When Sn3Ge5Se2Te6 (space group Cm, monoclinic) is calculated with M06-SX, the calculated widest DOS gap near the Fermi level EF is 0.542 eV and the calculated ε(lowest unoccupied) − ε(highest occupied) is 0.542 eV.

When neutral interstitial Ba (Ba_i) in Mg4BaGe3 (space group P4/mmm, tetragonal) (32-atom supercell) is calculated with revTPSS, the DOS near EF (about ±0.4 eV) is 0.208 states/eV per atom.